[EAM (force field)] TaCuAl10 (R-3), -1% uniaxial strain along [0001] (remark: doubtful: it relaxed to a cell whose proportions differ from the given one's by over 8%): average volume per atom = 16.4 Å³/atom
[PBE] Li2TaPO6 (P4/m), at 4 GPa: dilatation ΔV/V = -2.079 %